We ran SevenNet-l3i5 (machine-learned potential) on a neutral oxygen self-interstitial in SnCu₆O₈ [#225] (pure-element reservoirs, 30-atom supercell) and found that its defect formation enthalpy ΔH_f is 0.73 eV.